First-principles data

low-density amorphous structure of InGaZnO4 at 4.75 grams per cubic centimetre, O atom (bonded to 1 Ga and 2 Zn; 3.80 Å from the defect) at interstitial H (charge -1; as H on metal; nearest metals Ga at 1.6 Å, In at 2.3 Å, Zn at 2.7 Å, Ga at 3.0 Å and Ga at 3.0 Å) / LAK on r²SCAN geometries (remark: such values missed their lab check; a learned potential made the glass; usually not the lowest form at this charge; includes a lasting rearrangement of the glass) / quadrupole coupling C_Q of ¹⁷O: 4.89 MHz